Simulation summary

Na6BiTaO8 (#3) by DFT-HSE06 => calculated least direct gap 3.63 eV, density 5.38 g/cm³, energy above competing phases 10 meV/atom
Ti2GeSi3 (Pmma) by DFT-r2SCAN => bulk modulus 130 GPa
HfZr2Au2N2 (#166) by DFT-r2SCAN => volume 15 Å³ per atom
ullmannite-type BiIrS by DFT-HSE06 => calculated least direct gap 1.77 eV, calculated band gap with spin-orbit coupling 1.23 eV
Sr3P2H4 (#12) by r²SCAN+rVV10 => volume 19 Å³ per atom
AgCuGa2Te2Se2 (C2) by r²SCAN+rVV10 => volume 26 Å³ per atom
Gd7LuSi6O24 (R3) by r²SCAN+U, at the excited state's structure => depth of Ce³⁺'s 5d level below the conduction band 0.73 eV
Ta3P4 (#44) by DFT-r2SCAN => net moment 0.0 μB per atom
Zr2AlN (P63/mmc) by DFT-r2SCAN => density 5.66 g/cm³, energy above competing phases 58 meV/atom, cohesive energy 6.14 eV/atom, states at Fermi level 0.37 per eV per atom
As2Te3 (Pnma) by r²SCAN+rVV10 => energy of formation 0.0 eV per atom [experiment: As2Te3 (C2/m): formation enthalpy -38 kJ/mol]
Rb3VSe4 (Pnma), (011) surface by r²SCAN+rVV10 => surface energy 0.3 J/m²
TmCuZn2O4 (#164) by DFT-r2SCAN => volume 13 Å³ per atom
Ti2Ga2O (R-3m) by DFT-r2SCAN => volume 14 Å³ per atom
zircon-type ScVO4 (I41/amd) by DFT-r2SCAN => density 3.78 g/cm³, energy above competing phases -55 meV/atom, cohesive energy 6.48 eV/atom [experiment: density 3600 kg/m³]
MgBeSi2P4 (#4) by DFT-HSE06 => calculated band gap 2.1 eV
CsTlZnB2O5 (P21/c) by DFT-r2SCAN => density 5.11 g/cm³, energy above competing phases 43 meV/atom, cohesive energy 5.14 eV/atom